crystal, symmetry, case, theory, remark, result
In6AsSb5, Amm2, -, DFT-PBEsol, -, ΘD (elastic) 187.0 K
CaCu9Cd2(100) surface, "P4/mbm, #127", 8.3 Å thick film, DFT-PBEsol, -, WF 4.5 eV
ZrSnSSe3, "Pm, #6", "free-standing 2D crystal, 2 layers thick", HSE06+D3, -, calculated lowest direct band-gap energy E_dir 1.683 eV
Nb3V2N5, "Cm, #8", -, MACE-MPA-0 (machine-learned potential), -, volume 10 A^3/atom
PtAu3, -, "(11-20) film, about 7 Å thick ({110} on the underlying cubic axes)", vdW-DF3-opt1, -, WF 5.3 eV
Tl2PdClBr3, Amm2, "neutral Br vacancy (site 2 of 2), 28-atom cell, from the pure elements", SCAN, doubtful: it includes the strain energy of another functional's geometry, E_form 2.1 eV
RuNi4Al5(100) surface, "C2/m, #12", 17.8 Å thick film, HISS, -, WF 4.3 eV
Hf4Ru5Zn, "P4/mmm, #123", "neutral ruthenium antisite on the zinc site (RuZn), supercell size: 40 atoms", DFT (r2SCAN), -, average outward movement of the atoms coordinating the defect site 0.002 Å; largest atomic shift in the host crystal 0.033 Å